PBE0 predicts that Hf_Al-Ca_La in rhombohedral perovskite LaAlO3 has a binding energy Eb ((Ca_La–Hf_Al) (q = +1) from Ca_La (q = 0) + Hf_Al (q = +1), energy cost of separating the pair) of 0.16 eV and a binding energy Eb ((Ca_La–Hf_Al) (q = 0) from Ca_La (q = -1) + Hf_Al (q = +1), energy cost of separating the pair) of 0.24 eV.
HSE gives C_i-C_i in Si-I a binding energy Eb ((C_i–C_i) (q = 0) from C_i (q = 0) + C_i (q = 0), energy cost of separating the pair) of 3.27 eV.